Simulation summary

- bare, unpassivated (110) In0.5Ga0.5As, O atom (bonded to Mo, and to Ga of the surface) of intact adsorbed MoO2Cl2, θ = 0.69 nm⁻²: r²SCAN+rVV10 (remark: the alloy is an ordered stand-in) O–Mo bond length 1.74 Å, oxygen–gallium bond distance to the surface 2.06 Å, height along the surface normal, measured from the adsorbate-free slab's topmost heavy atom 0.7 Å
- fluorinated wurtzite ZnO(10-10), with 11.9 F per nm², O atom (bonded to Mo, and to Zn of the surface; one of 2 alike) of intact adsorbed MoO2Cl2, coverage 0.75 per nm²: r²SCAN+rVV10 (remark: the surface is metastable, as it has a lower form; partly dissociated, with a bond stretched by over 18%; at best metastable, as a reacted form is lower; a bond of the surface opens) O–Mo bond length 1.72 Å, oxygen–zinc bond distance to the surface 2.11 Å, height along the surface normal, measured from the adsorbate-free slab's topmost heavy atom 0.1 Å